First-principles data

DFT-PBEsol run on Y2CN2O2 in P-3m1, no. 164 finished: theoretical energy gap = 3.91 eV
DD-RSH-CAM+SOC run on Cu4Sc4O4SSe3 in P4mm, no. 99 finished: theoretical energy gap = 2.74 eV
DFT (LDA) run on NaK3N4Cl2 in Cm, no. 8 finished: theoretical energy gap = 0.00 eV
hybrid DFT (HSE06) run on ordered ZrS0.5Se1.5 in P-3m1, no. 164 finished: theoretical energy gap = 1.06 eV